## In0.3125Ga0.6875As0.75Sb0.25/GaAs0.4375Sb0.5625 heterostructure, coherently strained to (001)-oriented InP
HSE06 with spin–orbit coupling results
conduction band offset E_c(GaAs0.4375Sb0.5625) − E_c(In0.3125Ga0.6875As0.75Sb0.25): 0.364 eV
valence band offset E_v(In0.3125Ga0.6875As0.75Sb0.25) − E_v(GaAs0.4375Sb0.5625): -0.166 eV
calculated band gap E_g of In0.3125Ga0.6875As0.75Sb0.25: 0.495 eV
calculated band gap E_g of GaAs0.4375Sb0.5625: 0.693 eV

## cubic SnF3(110) deposited on tetragonal CuGaSe2(101)
r2SCAN+rVV10 with HSE06 band edges results
valence band offset E_v(SnF3) − E_v(CuGaSe2): -2.20 eV
conduction band offset E_c(SnF3) − E_c(CuGaSe2): 0.406 eV

## cubic Li2Se(110) covered by monoclinic Ta2Se3(10-1)
r2SCAN+rVV10 results
remark: this method failed a lab check: work of separation
work of separation: 0.326 J/m2

## P-6m2 WN(10-10) on Fd-3m Ge(111), fit 3
r2SCAN+rVV10 results
minimum interfacial distance: 1.99 Å
interface dipole: 0.152 eV

## hexagonal WSe2(0001) covered by cubic CuAu3(111)
r2SCAN+rVV10 results
remark: this method failed a lab check: work of separation
work of separation: 0.684 J/m2

## NNbZr3 (space group Pm-3m)
r2SCAN meta-GGA results
relative mass increase Δm/m_0 for the first Mg uptake step: 6.4 %

## In0.3125Ga0.6875As0.125Sb0.875/In0.25Al0.75As0.625Sb0.375 heterostructure, coherently strained to (001)-oriented GaSb
HSE06 with spin–orbit coupling results
conduction band offset E_c(In0.25Al0.75As0.625Sb0.375) − E_c(In0.3125Ga0.6875As0.125Sb0.875): 0.387 eV
valence band offset E_v(In0.3125Ga0.6875As0.125Sb0.875) − E_v(In0.25Al0.75As0.625Sb0.375): 0.507 eV
calculated band gap E_g of In0.3125Ga0.6875As0.125Sb0.875: 0.333 eV
calculated band gap E_g of In0.25Al0.75As0.625Sb0.375: 1.23 eV

## Hg0.25Cd0.75Se/MgSe heterostructure, coherently strained to (001)-oriented GaSb
HSE06 with spin–orbit coupling results
conduction band offset E_c(MgSe) − E_c(Hg0.25Cd0.75Se): 1.59 eV
valence band offset E_v(Hg0.25Cd0.75Se) − E_v(MgSe): 0.850 eV
calculated band gap E_g of Hg0.25Cd0.75Se: 0.918 eV
calculated band gap E_g of MgSe: 3.36 eV

## In0.4375Ga0.5625As/GaP0.6875Sb0.3125 heterostructure, coherently strained to (001)-oriented GaAs
HSE06 with spin–orbit coupling results
conduction band offset E_c(GaP0.6875Sb0.3125) − E_c(In0.4375Ga0.5625As): 0.676 eV
valence band offset E_v(In0.4375Ga0.5625As) − E_v(GaP0.6875Sb0.3125): -0.00477 eV
calculated band gap E_g of In0.4375Ga0.5625As: 0.784 eV
calculated band gap E_g of GaP0.6875Sb0.3125: 1.46 eV

## rhombohedral RbYS2(10-14) covered by orthorhombic Sr2Ta2O7(010)
r2SCAN+rVV10 results
work of separation: 0.831 J/m2
minimum interfacial distance: 2.41 Å
interface dipole: -0.248 eV

## hexagonal MnTe(10-12) covered by orthorhombic BaTiO3(100)
r2SCAN+rVV10 results
work of separation: 0.640 J/m2
minimum interfacial distance: 2.16 Å
interface dipole: -0.560 eV

## Fm-3m Pt(100) on P4/nmm PbClF(001)
r2SCAN+rVV10 results
remark: this method failed a lab check: work of separation
work of separation: 0.935 J/m2